{"formula": "SrCaTi2O6", "sg": "Cmcm", "xc": "r2SCAN", "volume [Å³/atom]": 11.6}
{"formula": "AgBiSnS₃", "sg": "Pmn2₁", "xc": "r2SCAN", "volume [Å³/atom]": 27.5}